Relaxed structures from a DFT study of B on Ga's site at the threading screw (c-type) dislocation in GaN (P63mc)

They can include metastable forms and reference structures, such as a clean host or a free molecule. Learned potentials proposed many of the starting structures, and made any amorphous part.

The defect in the dipole's cell (BGa335N336, charge -2), relaxed in r2SCAN:
672
Lattice="17.5781 -19.2567 2.5678 20.6375 19.2567 -2.5087 0 0 10.3674" pbc="T T T"
N 15.402 13.283 -1.383
N 16.973 10.529 -1.328
N 23.318 10.552 -1.299
N 24.904 13.317 -1.293
N 20.144 10.547 -1.235
N 18.562 13.305 -1.186
N 21.734 13.315 -1.16
N 20.145 16.074 -0.953
N 23.311 16.084 -0.994
Ga 13.748 8.709 -0.904
Ga 26.53 8.707 -0.893
Ga 15.354 11.451 -0.788
Ga 24.939 5.96 -0.659
Ga 16.942 8.704 -0.67
Ga 23.337 8.714 -0.659
Ga 24.933 11.462 -0.733
Ga 15.34 5.956 -0.644
Ga 20.138 8.714 -0.586
Ga 18.541 11.458 -0.611
Ga 21.738 11.462 -0.593
Ga 16.948 14.207 -0.57
Ga 18.539 5.965 -0.492
Ga 21.736 5.972 -0.491
Ga 20.138 14.208 -0.46
Ga 23.331 14.213 -0.511
N 4.264 3.243 -0.257
Ga 16.946 3.217 -0.311
Ga 20.14 3.224 -0.256
Ga 23.334 3.233 -0.316
Ga 18.543 16.957 -0.252
Ga 21.722 16.961 -0.231
N 32.863 3.191 -0.056
Ga 12.195 0.462 0.027
Ga 15.375 0.468 0.003
Ga 18.554 0.47 0.021
Ga 21.726 0.477 0.037
Ga 24.891 0.48 0.037
Ga 27.995 0.61 -0.023
N 7.503 3.235 0.059
N 9.268 0.388 0.235
Ga 2.646 2.288 0.222
Ga 17 -2.286 0.331
Ga 34.483 2.26 0.343
Ga 23.38 -2.26 0.403
Ga 5.836 2.287 0.35
N 29.756 3.286 0.414
N 31.246 5.991 0.407
N 28.281 -3.159 0.519
Ga 13.82 -2.288 0.484
N 9.054 5.958 0.509
Ga 26.587 -2.222 0.626
Ga 31.24 2.205 0.579
N 10.618 8.714 0.707
N 29.655 8.726 0.707
Ga 24.983 -5.004 0.798
N 8.952 -3.155 0.773
N 10.739 3.221 0.815
Ga 32.856 4.988 0.778
N 7.434 -5.936 0.913
Ga 12.241 -5.034 0.902
Ga 10.634 -2.251 0.938
Ga 9.053 2.388 0.876
Ga 7.396 5.037 0.875
N 28.065 5.949 0.9
N 12.218 5.954 0.983
Ga 10.649 -7.786 1.125
Ga 26.571 -7.764 1.092
N 13.789 8.707 1.052
N 26.488 8.718 1.062
Ga 28.163 -4.971 1.208
N 31.467 -3.22 1.156
Ga 29.726 4.96 1.218
Ga 8.986 7.789 1.157
N 15.391 11.445 1.166
N 24.904 11.487 1.223
N 5.824 -3.174 1.313
N 15.364 5.928 1.313
N 24.908 5.934 1.295
N 16.961 8.692 1.284
N 23.316 8.712 1.295
N 18.555 11.465 1.343
Ga 9.065 -4.997 1.356
Ga 10.581 5.032 1.399
N 20.136 8.707 1.368
N 21.73 11.475 1.361
N 16.98 14.226 1.385
N 23.317 14.246 1.445
Ga 7.481 -7.788 1.488
Ga 29.741 -7.775 1.461
N 34.565 -3.186 1.516
N 13.791 3.144 1.45
N 26.539 3.14 1.508
N 18.542 5.938 1.463
N 21.722 5.95 1.463
Ga 12.16 7.799 1.548
Ga 28.124 7.77 1.519
N 20.146 14.233 1.494
Ga 29.874 -2.201 1.579
N 16.954 3.172 1.646
N 23.282 3.195 1.639
Ga 31.354 -5.046 1.702
N 7.171 -0.379 1.661
N 20.125 3.186 1.699
Ga 26.527 10.546 1.71
Ga 13.751 10.553 1.658
N 18.557 16.992 1.703
N 21.726 16.998 1.724
Ga 5.883 -5.043 1.781
N 1.065 -0.415 1.842
N 4.185 -0.396 1.801
N 33.079 -0.39 1.81
N 27.501 0.828 1.758
Ga 26.551 5.033 1.848
Ga 15.364 13.271 1.85
Ga 7.403 -2.261 1.887
N 30.049 -0.368 1.937
N 36.153 -0.418 1.898
Ga 13.746 5.035 1.881
Ga 15.342 7.793 1.852
Ga 24.937 7.79 1.85
Ga 16.948 10.535 1.903
Ga 23.338 10.55 1.929
Ga 24.934 13.306 1.935
N 12.242 0.294 1.983
N 15.394 0.399 1.958
N 18.549 0.422 1.976
N 21.691 0.428 1.993
N 24.777 0.39 1.987
Ga 18.541 7.796 2.01
Ga 21.737 7.804 2.014
Ga 20.14 10.548 1.995
Ga 18.542 13.293 2.044
Ga 32.948 -2.281 2.138
Ga 12.223 2.223 2.063
Ga 16.942 5.048 2.112
Ga 23.335 5.062 2.11
Ga 21.738 13.298 2.07
N 18.635 -16.02 2.235
Ga 4.261 -2.286 2.184
N 2.639 2.351 2.179
Ga 20.138 5.056 2.181
Ga 23.329 16.051 2.233
N 15.435 -16.027 2.273
N 17 -2.338 2.286
N 20.181 -2.331 2.276
Ga 8.809 0.342 2.308
B 27.374 2.103 2.274
Ga 15.369 2.292 2.33
Ga 24.841 2.278 2.319
N 34.48 2.348 2.307
N 5.816 2.379 2.3
Ga 20.131 16.042 2.275
N 13.828 -2.362 2.436
N 23.367 -2.339 2.363
Ga 18.544 2.303 2.414
Ga 21.716 2.307 2.422
N 17.013 -13.289 2.483
N 20.222 -13.282 2.502
N 18.602 -5.076 2.49
N 21.796 -5.074 2.544
N 13.799 -13.297 2.615
N 18.611 -10.551 2.598
N 17.007 -7.818 2.625
N 20.208 -7.811 2.619
N 15.412 -5.083 2.583
N 26.601 -2.317 2.6
Ga 2.624 0.461 2.582
Ga 5.729 0.472 2.582
Ga 31.55 0.5 2.623
N 31.257 2.394 2.57
N 23.431 -13.285 2.691
N 15.405 -10.558 2.665
N 21.818 -10.544 2.684
Ga 16.981 -0.455 2.712
Ga 20.134 -0.449 2.722
Ga 34.578 0.451 2.661
Ga 37.701 0.455 2.652
N 32.852 5.08 2.739
Ga 17.034 -16.974 2.781
N 13.812 -7.819 2.782
N 23.41 -7.799 2.764
N 24.996 -5.048 2.754
Ga 13.834 -0.461 2.759
Ga 23.264 -0.453 2.767
Ga 26.43 -0.398 2.762
N 8.967 2.269 2.831
N 7.427 5.064 2.829
N 12.206 -10.534 2.879
N 25.017 -10.545 2.923
N 12.229 -5.096 2.855
N 10.678 -2.425 2.898
Ga 18.613 -14.222 3.045
N 26.597 -7.794 3.049
Ga 18.599 -3.208 2.988
Ga 21.777 -3.203 3.031
Ga 4.212 3.215 2.97
Ga 15.419 -14.233 3.093
Ga 21.799 -14.218 3.142
N 10.608 -7.778 3.083
Ga 15.434 -3.216 3.07
Ga 10.714 -0.54 3.111
N 9.033 7.774 3.116
Ga 17.015 -11.478 3.221
Ga 20.203 -11.465 3.235
Ga 17.02 -5.969 3.204
Ga 20.199 -5.958 3.189
N 28.179 -5.059 3.164
Ga 24.979 -3.156 3.2
Ga 32.869 3.197 3.164
N 29.619 4.996 3.193
Ga 15.426 -8.732 3.329
Ga 18.61 -8.718 3.253
Ga 21.796 -8.704 3.327
Ga 23.385 -5.937 3.323
N 9.01 -4.999 3.318
Ga 7.382 3.183 3.272
Ga 13.822 -11.488 3.356
Ga 23.386 -11.462 3.405
N 7.433 -7.763 3.446
N 29.782 -7.785 3.418
Ga 13.849 -5.984 3.378
Ga 12.298 -3.249 3.364
N 10.627 4.976 3.361
Ga 24.974 -8.703 3.547
N 29.862 -2.529 3.513
N 12.202 7.761 3.507
N 28.067 7.78 3.478
Ga 10.654 -11.483 3.64
Ga 12.238 -8.717 3.552
Ga 26.548 -5.942 3.621
Ga 29.566 3.104 3.635
Ga 31.269 5.903 3.629
N 13.786 10.54 3.615
Ga 10.653 -5.948 3.718
N 31.416 -5.081 3.652
N 5.849 -4.987 3.74
Ga 28.145 -3.214 3.725
N 27.784 2.311 3.686
Ga 8.98 5.935 3.733
N 26.49 10.552 3.666
N 7.434 -2.176 3.846
Ga 29.722 -0.613 3.844
N 13.79 4.991 3.838
N 26.429 5.072 3.793
N 15.371 7.771 3.808
N 24.886 7.807 3.806
N 15.378 13.31 3.803
Ga 9.063 -8.714 3.883
Ga 28.148 -8.697 3.881
Ga 10.572 8.715 3.934
Ga 29.702 8.696 3.933
N 16.963 10.541 3.856
N 20.138 10.553 3.949
N 23.313 10.561 3.884
N 24.902 13.319 3.891
Ga 29.738 -5.939 4.045
Ga 9.08 -3.176 3.979
N 12.238 2.179 4.008
Ga 10.565 3.144 4.008
N 18.547 7.784 3.964
N 21.719 7.797 3.967
N 18.55 13.314 3.999
N 21.727 13.321 4.024
Ga 7.479 -5.945 4.14
N 32.975 -2.263 4.091
N 4.264 -2.237 4.141
N 16.957 5.017 4.067
N 20.127 5.03 4.135
N 23.292 5.042 4.064
Ga 28.114 5.939 4.123
Ga 12.151 5.943 4.21
N 20.127 16.081 4.231
N 23.303 16.086 4.19
N 15.372 2.249 4.284
N 24.824 2.281 4.268
Ga 13.746 8.714 4.279
Ga 26.528 8.708 4.288
Ga 31.356 -3.27 4.404
N 18.54 2.266 4.369
N 21.7 2.276 4.377
Ga 15.343 11.468 4.394
Ga 5.901 -3.185 4.538
N 2.663 0.501 4.535
N 5.861 0.535 4.514
Ga 15.338 5.959 4.539
Ga 24.911 5.997 4.531
Ga 16.938 8.712 4.513
Ga 23.329 8.726 4.525
Ga 24.931 11.464 4.45
N 31.333 0.447 4.626
N 34.527 0.483 4.616
N 37.699 0.492 4.606
Ga 26.437 3.294 4.606
Ga 20.133 8.72 4.598
Ga 18.536 11.465 4.573
Ga 21.733 11.468 4.591
Ga 16.935 14.22 4.613
N 17.033 -16.915 4.739
Ga 34.514 -3.216 4.735
N 13.768 -0.511 4.715
N 16.96 -0.493 4.667
N 20.131 -0.486 4.676
N 23.279 -0.483 4.72
N 26.361 -0.477 4.731
Ga 13.736 3.206 4.673
Ga 18.534 5.969 4.692
Ga 21.725 5.979 4.692
Ga 20.131 14.213 4.723
Ga 23.328 14.215 4.673
N 18.586 -3.231 4.943
Ga 7.512 -0.408 4.901
Ga 28.011 0.472 4.867
N 4.261 3.244 4.928
Ga 16.941 3.218 4.874
Ga 20.126 3.228 4.93
Ga 23.298 3.243 4.882
Ga 18.52 16.959 4.933
N 15.417 -14.175 5.05
N 18.616 -14.171 5
N 15.384 -3.237 5.027
N 21.786 -3.227 4.988
Ga 4.269 -0.453 5.036
Ga 21.711 16.962 4.953
N 21.81 -14.164 5.096
N 20.205 -5.967 5.144
Ga 1.071 -0.463 5.074
Ga 32.894 -0.482 5.063
Ga 36.102 -0.472 5.132
N 10.466 -0.409 5.09
N 32.824 3.217 5.122
N 17.011 -11.441 5.175
N 20.214 -11.435 5.188
N 18.609 -8.705 5.207
N 17 -5.972 5.158
N 25.001 -3.212 5.164
Ga 12.194 0.463 5.212
Ga 15.373 0.468 5.188
Ga 18.55 0.471 5.208
Ga 21.713 0.483 5.23
Ga 24.855 0.52 5.221
N 7.502 3.235 5.243
N 13.806 -11.446 5.312
N 15.404 -8.71 5.284
N 21.816 -8.701 5.281
N 13.793 -5.971 5.334
N 23.414 -5.959 5.28
N 12.164 -3.213 5.327
N 23.415 -11.444 5.36
N 9.266 0.388 5.42
Ga 2.642 2.289 5.406
Ga 15.43 -16.055 5.503
Ga 18.615 -16.047 5.465
N 12.198 -8.712 5.509
N 25.017 -8.709 5.505
Ga 16.997 -2.287 5.516
Ga 20.182 -2.281 5.505
Ga 5.835 2.287 5.534
Ga 34.456 2.266 5.522
N 10.604 -11.478 5.6
N 26.616 -5.945 5.583
Ga 23.369 -2.264 5.588
N 31.22 5.946 5.589
Ga 17.013 -13.304 5.712
Ga 20.199 -13.294 5.732
N 10.591 -5.944 5.677
Ga 18.604 -5.039 5.72
N 28.23 -3.146 5.698
Ga 13.819 -2.288 5.669
Ga 31.228 2.216 5.697
N 29.526 3.154 5.66
N 9.054 5.959 5.693
Ga 13.823 -13.314 5.839
Ga 18.607 -10.547 5.829
N 9.02 -8.711 5.84
N 28.196 -8.716 5.84
Ga 20.202 -7.788 5.85
Ga 15.42 -5.046 5.814
Ga 21.792 -5.028 5.776
Ga 26.547 -2.212 5.827
Ga 23.381 -13.296 5.918
Ga 15.419 -10.558 5.894
Ga 21.795 -10.538 5.914
Ga 17.014 -7.798 5.856
N 10.619 8.716 5.891
N 29.651 8.718 5.89
Ga 13.828 -7.805 6.013
Ga 23.39 -7.777 5.993
N 29.783 -5.937 6.005
Ga 24.977 -5 5.984
N 8.95 -3.155 5.957
N 10.738 3.221 5.999
Ga 32.86 4.995 5.979
Ga 12.23 -10.568 6.107
N 7.433 -5.936 6.097
Ga 12.241 -5.034 6.087
Ga 10.633 -2.252 6.122
Ga 9.052 2.388 6.06
Ga 7.396 5.038 6.059
N 28.045 5.951 6.075
Ga 24.98 -10.542 6.151
N 12.219 5.954 6.167
N 13.79 8.707 6.236
N 26.485 8.719 6.245
Ga 10.648 -7.787 6.309
Ga 26.568 -7.763 6.278
N 31.367 -3.146 6.348
Ga 8.987 7.791 6.341
N 15.391 11.45 6.348
Ga 28.147 -4.962 6.39
Ga 29.694 4.959 6.382
N 24.904 11.487 6.406
Ga 9.064 -4.998 6.54
N 5.821 -3.173 6.497
N 26.468 3.176 6.536
N 15.366 5.927 6.497
N 24.897 5.95 6.487
N 16.961 8.692 6.467
N 23.313 8.716 6.479
N 18.556 11.464 6.526
N 21.73 11.475 6.545
Ga 29.736 -7.765 6.642
N 13.793 3.143 6.634
Ga 10.581 5.032 6.583
N 18.544 5.936 6.647
N 21.722 5.946 6.646
N 20.136 8.706 6.552
N 16.986 14.227 6.567
N 23.319 14.245 6.628
Ga 7.481 -7.788 6.671
N 34.526 -3.168 6.693
Ga 12.161 7.799 6.732
Ga 28.118 7.77 6.706
N 20.149 14.232 6.677
Ga 29.731 -2.157 6.754
N 7.168 -0.379 6.846
N 16.961 3.17 6.831
N 23.324 3.18 6.841
Ga 13.754 10.552 6.843
Ga 31.322 -5.01 6.876
N 28.222 0.345 6.861
N 20.14 3.181 6.886
Ga 26.527 10.546 6.893
N 18.571 16.991 6.885
N 21.732 16.997 6.907
Ga 5.881 -5.042 6.965
N 1.042 -0.413 7.028
N 4.177 -0.396 6.985
N 32.896 -0.374 7.028
Ga 28.108 2.276 7.002
Ga 26.532 5.04 7.022
Ga 15.343 7.792 7.036
Ga 24.934 7.8 7.042
Ga 15.369 13.274 7.032
Ga 7.401 -2.261 7.071
N 36.09 -0.414 7.086
N 15.402 0.398 7.143
Ga 13.747 5.035 7.064
Ga 16.949 10.535 7.086
Ga 23.337 10.551 7.114
Ga 24.935 13.306 7.118
N 12.246 0.293 7.167
N 18.572 0.42 7.162
N 21.754 0.427 7.183
N 24.964 0.426 7.183
Ga 12.226 2.222 7.247
Ga 18.541 7.795 7.194
Ga 21.738 7.802 7.198
Ga 20.141 10.547 7.179
Ga 18.546 13.29 7.228
Ga 32.904 -2.278 7.329
N 29.509 -0.269 7.258
Ga 16.944 5.047 7.297
Ga 23.336 5.057 7.295
Ga 21.74 13.297 7.253
N 18.628 -16.021 7.42
Ga 4.256 -2.285 7.368
N 2.633 2.35 7.362
Ga 20.141 5.053 7.366
Ga 23.333 16.05 7.417
N 15.417 -16.027 7.459
N 17.006 -2.338 7.47
N 20.196 -2.327 7.46
N 23.402 -2.322 7.544
Ga 8.807 0.341 7.492
Ga 15.374 2.291 7.515
Ga 24.955 2.32 7.533
N 34.458 2.348 7.479
N 5.813 2.378 7.483
Ga 20.141 16.04 7.459
N 13.831 -2.363 7.62
Ga 18.555 2.302 7.6
Ga 21.746 2.309 7.608
N 17.01 -13.29 7.667
N 20.221 -13.282 7.687
N 18.607 -5.073 7.674
N 21.806 -5.062 7.73
N 31.232 2.439 7.691
N 13.793 -13.297 7.798
N 15.403 -10.558 7.849
N 18.611 -10.549 7.782
N 17.008 -7.817 7.809
N 20.211 -7.807 7.803
N 15.413 -5.084 7.767
N 26.641 -2.33 7.797
Ga 34.49 0.45 7.835
Ga 2.612 0.46 7.765
Ga 5.724 0.472 7.765
Ga 37.667 0.453 7.833
Ga 31.342 0.553 7.802
N 23.431 -13.283 7.875
N 21.818 -10.542 7.869
N 23.413 -7.794 7.948
N 25.008 -5.04 7.94
Ga 13.839 -0.462 7.943
Ga 16.995 -0.454 7.895
Ga 20.172 -0.446 7.906
Ga 23.37 -0.429 7.94
N 32.849 5.077 7.935
Ga 17.024 -16.973 7.965
N 13.809 -7.824 7.967
N 12.229 -5.097 8.039
Ga 26.607 -0.405 7.986
N 8.966 2.269 8.015
N 7.426 5.063 8.012
N 12.195 -10.55 8.064
N 25.019 -10.54 8.108
N 10.679 -2.425 8.081
Ga 18.611 -14.222 8.229
N 26.605 -7.782 8.234
Ga 18.609 -3.203 8.171
Ga 21.801 -3.186 8.215
Ga 4.209 3.213 8.153
Ga 15.415 -14.232 8.279
Ga 21.798 -14.217 8.326
N 10.607 -7.782 8.267
Ga 15.438 -3.216 8.254
Ga 10.716 -0.54 8.293
N 29.627 5.063 8.329
N 9.033 7.773 8.3
Ga 17.015 -11.477 8.405
Ga 20.204 -11.464 8.419
Ga 18.612 -8.715 8.437
Ga 17.023 -5.967 8.387
Ga 20.207 -5.951 8.373
N 28.211 -5.036 8.351
Ga 25.01 -3.148 8.398
Ga 32.861 3.183 8.357
Ga 13.822 -11.487 8.542
Ga 15.427 -8.731 8.513
Ga 21.799 -8.701 8.511
Ga 23.395 -5.931 8.507
N 9.012 -5 8.501
Ga 12.3 -3.25 8.547
Ga 7.381 3.182 8.455
N 10.626 4.975 8.545
Ga 23.388 -11.459 8.589
N 7.434 -7.765 8.629
N 29.786 -7.784 8.6
Ga 13.849 -5.986 8.561
Ga 12.234 -8.726 8.734
Ga 24.979 -8.696 8.731
N 29.941 -2.397 8.725
N 12.202 7.759 8.69
N 28.065 7.783 8.664
Ga 10.641 -11.501 8.822
Ga 26.567 -5.925 8.806
N 31.418 -5.067 8.825
Ga 31.274 5.931 8.821
N 13.791 10.532 8.799
N 26.49 10.551 8.849
Ga 10.654 -5.95 8.902
N 5.851 -4.989 8.923
Ga 28.22 -3.195 8.928
N 27.969 2.248 8.947
Ga 29.681 3.224 8.939
Ga 8.98 5.934 8.916
N 7.436 -2.177 9.03
N 13.791 4.99 9.022
N 26.463 5.005 8.986
N 15.374 7.768 8.992
N 24.897 7.788 8.995
Ga 9.063 -8.719 9.067
Ga 28.152 -8.695 9.065
N 18.552 7.778 9.147
Ga 10.572 8.713 9.117
Ga 29.704 8.698 9.117
Ga 29.753 -5.944 9.235
Ga 9.082 -3.177 9.162
N 12.239 2.178 9.192
Ga 10.565 3.143 9.191
N 23.302 5.034 9.246
N 21.724 7.79 9.151
Ga 7.481 -5.947 9.323
N 33.014 -2.261 9.274
N 4.268 -2.238 9.324
N 16.96 5.015 9.251
N 20.134 5.027 9.32
Ga 28.121 5.94 9.308
Ga 29.713 -0.587 9.423
Ga 12.152 5.941 9.394
N 15.374 2.249 9.468
N 24.905 2.287 9.493
Ga 31.401 -3.27 9.593
N 18.548 2.266 9.553
N 21.721 2.274 9.56
Ga 5.904 -3.186 9.721
N 31.371 0.445 9.747
N 2.668 0.501 9.716
N 5.863 0.535 9.697
N 16.963 -0.492 9.849
N 34.55 0.492 9.777
N 37.709 0.493 9.784
N 17.021 -16.917 9.921
Ga 34.536 -3.221 9.928
N 13.77 -0.511 9.899
N 20.138 -0.485 9.857
N 23.292 -0.484 9.882
N 26.411 -0.51 9.909
Ga 13.738 3.205 9.856
Ga 26.595 3.2 9.855
N 18.589 -3.23 10.126
Ga 7.514 -0.408 10.084
N 15.412 -14.18 10.234
N 18.613 -14.174 10.183
N 15.386 -3.236 10.21
N 21.794 -3.224 10.17
Ga 4.272 -0.454 10.218
Ga 32.932 -0.481 10.227
N 21.809 -14.165 10.28
N 17.002 -5.971 10.341
N 20.207 -5.965 10.327
Ga 1.077 -0.463 10.255
Ga 36.113 -0.47 10.309
N 10.467 -0.409 10.272
N 17.011 -11.444 10.359
N 20.213 -11.437 10.372
N 18.61 -8.705 10.39
N 25.013 -3.215 10.357
N 13.807 -11.446 10.496
N 23.415 -11.444 10.543
N 15.405 -8.71 10.467
N 21.816 -8.702 10.465
N 13.795 -5.969 10.517
N 23.417 -5.96 10.464
N 12.166 -3.213 10.51
Ga 18.608 -16.051 10.647
Ga 15.417 -16.064 10.685
N 12.201 -8.706 10.69
N 25.018 -8.71 10.688
Ga 20.187 -2.28 10.687
N 10.611 -11.46 10.776
N 26.625 -5.946 10.765
Ga 17.01 -13.308 10.896
Ga 20.197 -13.296 10.915
N 10.592 -5.944 10.861
Ga 18.606 -5.038 10.903
Ga 13.823 -13.315 11.027
Ga 18.606 -10.548 11.012
N 9.021 -8.709 11.024
N 28.199 -8.719 11.023
Ga 17.015 -7.798 11.039
Ga 20.203 -7.788 11.032
Ga 15.422 -5.045 10.997
Ga 21.795 -5.027 10.956
Ga 23.38 -13.297 11.101
Ga 15.42 -10.558 11.079
Ga 21.794 -10.539 11.097
Ga 13.83 -7.802 11.196
Ga 23.391 -7.778 11.176
N 29.8 -5.949 11.193
Ga 12.234 -10.559 11.291
Ga 24.98 -10.543 11.334
